First-principles data

O vacancy in TiN(001)/m-ZrO2(010)/TiN(001), site in the monoclinic-phase ZrO2 film with 3 Zr bonds, 9.8 Å from the electrode's outermost plane at interface 1, 9.2×10¹³ cm⁻²; DFT (r2SCAN) (remark: one site in one model); charge state of the defect when the electrode sets the Fermi level 0.00 e; Bader electron transfer from the defect to the electrode 0.00; closest Zr-Zr approach across the vacancy 3.33 Å
O vacancy in a stack of amorphous HfO2 sandwiched between TiN(001) electrodes, 6.2 angstrom from the electrode's outer atomic plane at interface no. 1, inside non-crystalline HfO2, bonding partners 3 Hf, 8.6×10¹³ per square centimetre; DFT (r2SCAN) (remark: one site in one model); charge state of the defect when the electrode sets the Fermi level 2 e; Bader electron transfer from the defect to the electrode 0.85; closest Hf-Hf approach across the vacancy 3.14 Å